the aqueous cleavage of the Si-O bond of Si(OH)3-OPO(OH)2 (a cluster model of phosphosilicate glass) by H3PO4, 3 further explicit waters, etchant at 1 mol/L, associative path by LC-ωPBE-D3(BJ)/SMD//B3LYP-D4 (remark: this method missed its lab check) => Gibbs free energy of the product complex relative to the separated reactants at 25 °C -17.2 kJ/mol